DFT results

Compound	Space group	Case	Theory	Net p spin on the atom (in its PAW sphere) [electrons]
alpha-Al2O3	R-3c	Ca on Al's site next to Ge on Al's site, charge +2, spin 1, about C1 symmetry, nucleus: O with 3 Al at 1.86 to 1.94 Å, 1 O at 2.13 Å and 1 Ca at 2.15 Å, 5.82 Å from the atom with the most spin	hybrid DFT (HSE06)	0.375